DFT results

HSE06 hybrid DFT gives Hf on Al's site next to a vacancy of N in wurtzite AlN (P63mc) (charge +1, spin 1/2, about Cs symmetry, nucleus: Al with 4 N at 1.87 to 1.90 Å, 3.28 Å from the atom with the most spin, mean of 2 alike) a ²⁷Al CQ of -2.73 MHz, a nuclear quadrupole coupling asymmetry η of 0.57, a spin-up minus spin-down electron count in the atom's Voronoi cell of 0.003 electrons, a spin-up minus spin-down s occupation in the atom's PAW sphere of 0.001 electrons and a p-orbital spin population in the atom's PAW sphere of 0.002 electrons.
PBEsol on HSE06 geometries gives a Mo atom occupying an Al lattice site in sapphire (aluminium oxide) (charge 0, spin 3/2, about C3 symmetry, nucleus: Al with 6 O at 1.82 to 1.99 Å, 3.27 Å from the atom with the most spin, mean of 3 alike) (remark: the sign means little, as η is near 1) a ²⁷Al CQ of -2.82 MHz.